Formula; Space group; System; Method; Formation energy from the elements [eV per atom]
RuAgLaO₄; Pmc2₁; -; r2SCAN; -1.9
Ni₆FeB₃; P6₃mc; -; PBEsol; -0.3
In₂CuGe₂N₅; Cmc2₁; -; r2SCAN; -0.1
Ni₄CuO₅; I4/m; -; r2SCAN+U; -1.1
SbTe₂; P3̄; spin-unpolarized; r2SCAN+rVV10; -0.1
Sc₂Se₃ (scandium sesquiselenide); R3̄c; -; r2SCAN; -1.9
ZnCoB; Pnma; -; r2SCAN; 0.0
Tl4SnS3; P21/c; -; r2SCAN+rVV10; -0.4
Ge2NbO6; P21/c; -; r2SCAN; -2.1
MoNb₂Te₄; P3̄; -; r2SCAN+rVV10; -0.4
InPt₆Te₁₀; P6₃/mmc; spin-unpolarized; r2SCAN+rVV10; -0.4
TiIn₈CaNa₁₀S₂₀; P2/m; -; HSE06; -1.1